First-principles data

At the r2SCAN+rVV10 level, the reaction H* + H* → H2(g) (recombinative desorption) at two bonded surface atoms (Ga-H and P-H) on otherwise adsorbate-free GaAs(110) surface (1.35 nm² surface cell) (remark: not checked against measurements) shows a reaction energy to the separated products of 0.51 eV, a reaction energy with products still adsorbed of 0.42 eV and a product desorption energy of 0.08 eV.

At the r2SCAN+rVV10//rev-vdW-DF2 level, the reaction Ni(tmeda)Cl2* + Al(C2H5)2* → Ni(tmeda)Cl* + Al(C2H5)2Cl* on Al-terminated Ni2Al3(10-11) (tmeda: tetramethylethylenediamine) (remark: this method puts whole depositions too far uphill) shows an energy change of the surface reaction, each species adsorbed on its own of -0.32 eV.

According to RPBE//rev-vdW-DF2, the reaction Si2H6* + Cl* → SiH3SiH2* + HCl* on Si-terminated tetragonal MoSi2(112) precovered with 4.8 Cl per nm² (1.24 nm² cell) (remark: not checked against measurements; the surface itself rearranges; the layer rearranges into a higher form than its reference, and a lower one may exist) has an energy change of the surface reaction, each species adsorbed on its own of 0.69 eV.

According to rev-vdW-DF2, H loss from cyclo[CCHCH(O)CHCH]* to the surface, giving cyclo[CCCHCH(O)CH]* + H*, on Rh(100) (remark: not checked against measurements) has an energy change of the surface reaction, each species adsorbed on its own of 0.12 eV.